DFT results

At the ωB97M-V//ωB97X-D3(BJ) level, the unimolecular decomposition SnBr2⁻ → Br + SnBr⁻ in vacuum (remark: not checked against measurements) shows a 0 K dissociation energy of 3.60 eV.
According to HISS, substitutional beryllium on the carbon site in 4H-silicon carbide (at a cubic (k) C lattice site, total spin moment 1 μB in the +3 charge state and 0 μB in the +2 charge state) (remark: it has rearranged away from the named sites; a lower electronic state was found; such values missed their lab check) has a vertical emission energy for radiative electron capture at charge state +3 of 1.72 eV, a vertical photoionization energy for electron emission from charge state +2 of 3.32 eV, a classical (Franck-Condon) emission energy for radiative hole capture at charge +2 of 0.36 eV and a vertical optical transition energy for hole ionization at q = +3 of 1.96 eV.
According to r2SCAN, interstitial cobalt in TaSi2 (tantalum disilicide) (P6222, no. 180) (remark: not checked against measurements) has a solution energy of Co relative to bulk Co of 1.30 eV.
According to r²SCAN+rVV10, Hf(OiPr)4 adsorbed on W(110), with half a layer of O in threefold hollows (2×1) (coverage 0.59 per nm², intact) (remark: not checked against measurements; counts from the monomer, though the vapour can be largely dimers) has an adsorption energy E_ads (negative = exothermic) of -3.08 eV.